Calculated properties

| compound | space group | system | theory | remark | isotropic part of the zinc-67 hyperfine coupling [MHz] | b(⁶⁷Zn) (hyperfine convention A∥ = a + 2b) [MHz] |
|---|---|---|---|---|---|---|
| wurtzite ZnO | P63mc | substitutional N on the O site adjacent to substitutional F on the O site (NO–FO), charge +1, spin 1/2, about Cs symmetry, nucleus: Zn with 1 N at 1.91 Å and 2 O at 1.92 Å, 1.91 Å from the atom with the most spin | r2SCAN on HSE06 geometries | the isotropic part lacks core polarization | -32.3 | -3.53 |
| InGaZnO4 | P2/m | N on O's site next to Si on Ga's site, Ga and Zn ordered in rows, charge +1, spin 1/2, on the O site with 2 Ga and 2 Zn at a mean 2.03 Å, about C1 symmetry, nucleus: Zn with 3 O at 1.97 to 2.00 Å and 1 N at 2.04 Å, 2.04 Å from the atom with the most spin | r2SCAN on HSE06 geometries | the isotropic part lacks core polarization | -22.0 | -1.43 |